Calculations on CsTaO3 (C2/m, no. 12) with HSE yield an energy of formation of -2.68 eV/atom. With r2SCAN+U, we obtain for NiIn2O4 (P4122) an energy of formation of -1.70 eV/atom.